{"formula": "Au5Zn4Bi", "sg": "P4/mmm", "xc": "r2SCAN meta-GGA", "mean Bader basin volume (Au) [Å³]": 20.7, "mean Bader basin volume (Zn) [Å³]": 11.4, "mean Bader basin volume (Bi) [Å³]": 24.7}
{"formula": "RbSi3BO8", "sg": "C2", "xc": "r2SCAN meta-GGA", "mean Bader basin volume (Rb) [Å³]": 25.6, "mean Bader basin volume (Si) [Å³]": 2.7, "mean Bader basin volume (B) [Å³]": 1.1, "mean Bader basin volume (O) [Å³]": 16.5}
{"formula": "NbMn4Al", "sg": "F-43m", "xc": "r2SCAN meta-GGA", "mean Bader basin volume (Nb) [Å³]": 15.5, "mean Bader basin volume (Mn) [Å³]": 13.5, "mean Bader basin volume (Al) [Å³]": 11.2}
{"formula": "Eu6AsO12", "sg": "R-3", "xc": "r2SCAN meta-GGA", "mean Bader basin volume (Eu) [Å³]": 14.9, "mean Bader basin volume (As) [Å³]": 6.4, "mean Bader basin volume (O) [Å³]": 13.8}
{"formula": "MgRuGa", "sg": "Pmmm", "xc": "r2SCAN meta-GGA", "mean Bader basin volume (Mg) [Å³]": 7.4, "mean Bader basin volume (Ru) [Å³]": 28.1, "mean Bader basin volume (Ga) [Å³]": 19.1}
{"formula": "CsAlThSe4", "sg": "P21/m", "xc": "r²SCAN+rVV10", "mean Bader basin volume (Cs) [Å³]": 38.9, "mean Bader basin volume (Al) [Å³]": 5.7, "mean Bader basin volume (Th) [Å³]": 22.2, "mean Bader basin volume (Se) [Å³]": 37.4}
{"formula": "Ag2CoF6", "sg": "P21/c", "xc": "r²SCAN+U", "mean Bader basin volume (Ag) [Å³]": 17.7, "mean Bader basin volume (Co) [Å³]": 7.3, "mean Bader basin volume (F) [Å³]": 14.1}
{"formula": "Li4Y3US8", "sg": "R-3m", "xc": "r2SCAN meta-GGA", "mean Bader basin volume (Li) [Å³]": 4.0, "mean Bader basin volume (Y) [Å³]": 14.3, "mean Bader basin volume (U) [Å³]": 20.4, "mean Bader basin volume (S) [Å³]": 31.6}
{"formula": "C12H13N3O5", "sg": "P-1", "xc": "r²SCAN+rVV10", "mean Bader basin volume (C) [Å³]": 9.6, "mean Bader basin volume (H) [Å³]": 4.9, "mean Bader basin volume (O) [Å³]": 15.8, "mean Bader basin volume (N) [Å³]": 10.0}
{"formula": "Pd4Au3Ge", "sg": "I4/mmm", "xc": "r2SCAN meta-GGA", "mean Bader basin volume (Pd) [Å³]": 15.2, "mean Bader basin volume (Au) [Å³]": 17.5, "mean Bader basin volume (Ge) [Å³]": 13.6}
{"formula": "VPd5", "sg": "Amm2", "xc": "r2SCAN meta-GGA", "mean Bader basin volume (V) [Å³]": 10.2, "mean Bader basin volume (Pd) [Å³]": 15.6}
{"formula": "Nb3V3Sb2", "sg": "Pmm2", "xc": "r2SCAN meta-GGA", "mean Bader basin volume (Nb) [Å³]": 16.3, "mean Bader basin volume (V) [Å³]": 13.0, "mean Bader basin volume (Sb) [Å³]": 23.1}
{"formula": "La3Al4Sn2", "sg": "P-62m", "xc": "r2SCAN meta-GGA", "mean Bader basin volume (La) [Å³]": 24.4, "mean Bader basin volume (Al) [Å³]": 21.5, "mean Bader basin volume (Sn) [Å³]": 34.8}
{"formula": "NiRhPt", "sg": "Cm", "xc": "r2SCAN meta-GGA", "mean Bader basin volume (Ni) [Å³]": 10.2, "mean Bader basin volume (Rh) [Å³]": 13.9, "mean Bader basin volume (Pt) [Å³]": 16.3}
{"formula": "ScPt2ZnGa2", "sg": "P-3m1", "xc": "r2SCAN meta-GGA", "mean Bader basin volume (Sc) [Å³]": 10.6, "mean Bader basin volume (Pt) [Å³]": 23.4, "mean Bader basin volume (Zn) [Å³]": 12.3, "mean Bader basin volume (Ga) [Å³]": 13.4}
{"formula": "SrZrN2", "sg": "I-42d", "xc": "r2SCAN meta-GGA", "mean Bader basin volume (Sr) [Å³]": 18.7, "mean Bader basin volume (Zr) [Å³]": 13.2, "mean Bader basin volume (N) [Å³]": 19.7}
{"formula": "ScMg2Zr", "sg": "P4mm", "xc": "r2SCAN meta-GGA", "mean Bader basin volume (Sc) [Å³]": 15.7, "mean Bader basin volume (Mg) [Å³]": 21.3, "mean Bader basin volume (Zr) [Å³]": 34.4}
{"formula": "Sm7VO4Se8", "sg": "Pbam", "xc": "r2SCAN meta-GGA", "mean Bader basin volume (Sm) [Å³]": 17.4, "mean Bader basin volume (V) [Å³]": 9.8, "mean Bader basin volume (O) [Å³]": 12.7, "mean Bader basin volume (Se) [Å³]": 32.3}
{"formula": "Ti11Rh4Pd9", "sg": "Cmmm", "xc": "r2SCAN meta-GGA", "mean Bader basin volume (Ti) [Å³]": 10.2, "mean Bader basin volume (Rh) [Å³]": 18.9, "mean Bader basin volume (Pd) [Å³]": 20.2}
{"formula": "Ca2TiPt4Ga3", "sg": "P-4m2", "xc": "r2SCAN meta-GGA", "mean Bader basin volume (Ca) [Å³]": 13.4, "mean Bader basin volume (Ti) [Å³]": 11.1, "mean Bader basin volume (Pt) [Å³]": 25.9, "mean Bader basin volume (Ga) [Å³]": 15.1}
{"formula": "SrCo4In2Ge4", "sg": "I-42m", "xc": "r2SCAN meta-GGA", "mean Bader basin volume (Sr) [Å³]": 17.0, "mean Bader basin volume (Co) [Å³]": 13.3, "mean Bader basin volume (In) [Å³]": 19.4, "mean Bader basin volume (Ge) [Å³]": 18.4}
{"formula": "BaAu2(SO4)4", "sg": "C2/m", "xc": "r2SCAN meta-GGA", "mean Bader basin volume (Ba) [Å³]": 24.9, "mean Bader basin volume (Au) [Å³]": 20.4, "mean Bader basin volume (S) [Å³]": 3.6, "mean Bader basin volume (O) [Å³]": 16.1}
{"formula": "TlTaS3", "sg": "Pnma", "xc": "r2SCAN meta-GGA", "mean Bader basin volume (Tl) [Å³]": 27.1, "mean Bader basin volume (Ta) [Å³]": 12.2, "mean Bader basin volume (S) [Å³]": 26.5}
{"formula": "Ba2Rh3Ge", "sg": "R-3m", "xc": "r2SCAN meta-GGA", "mean Bader basin volume (Ba) [Å³]": 21.8, "mean Bader basin volume (Rh) [Å³]": 20.3, "mean Bader basin volume (Ge) [Å³]": 18.1}
{"formula": "Mg7Ga4", "sg": "P-6m2", "xc": "r2SCAN meta-GGA", "mean Bader basin volume (Mg) [Å³]": 7.6, "mean Bader basin volume (Ga) [Å³]": 41.6}
{"formula": "scheelite-type sodium metaperiodate", "sg": "I41/a", "xc": "r2SCAN meta-GGA", "mean Bader basin volume (Na) [Å³]": 8.7, "mean Bader basin volume (I) [Å³]": 11.1, "mean Bader basin volume (O) [Å³]": 16.0}
{"formula": "La6Ge2Te3S", "sg": "C2/m", "xc": "r²SCAN+rVV10", "mean Bader basin volume (La) [Å³]": 24.2, "mean Bader basin volume (Ge) [Å³]": 36.8, "mean Bader basin volume (Te) [Å³]": 42.4, "mean Bader basin volume (S) [Å³]": 31.1}
{"formula": "BiMnO(PO4)", "sg": "P21/c", "xc": "r²SCAN+U", "mean Bader basin volume (Bi) [Å³]": 19.7, "mean Bader basin volume (Mn) [Å³]": 10.4, "mean Bader basin volume (P) [Å³]": 2.8, "mean Bader basin volume (O) [Å³]": 15.0}
{"formula": "C3H6O2", "sg": "Pnma", "xc": "r²SCAN+rVV10", "mean Bader basin volume (C) [Å³]": 7.9, "mean Bader basin volume (H) [Å³]": 5.6, "mean Bader basin volume (O) [Å³]": 16.0}
{"formula": "K8At3Br4", "sg": "C2/m", "xc": "r²SCAN+rVV10", "mean Bader basin volume (K) [Å³]": 24.8, "mean Bader basin volume (At) [Å³]": 66.8, "mean Bader basin volume (Br) [Å³]": 53.0}
{"formula": "PdCu4Au5", "sg": "P4/mmm", "xc": "r2SCAN meta-GGA", "mean Bader basin volume (Pd) [Å³]": 15.2, "mean Bader basin volume (Cu) [Å³]": 10.9, "mean Bader basin volume (Au) [Å³]": 18.0}
{"formula": "Cu4AgAu7", "sg": "P-1", "xc": "r2SCAN meta-GGA", "mean Bader basin volume (Cu) [Å³]": 11.6, "mean Bader basin volume (Ag) [Å³]": 14.9, "mean Bader basin volume (Au) [Å³]": 18.1}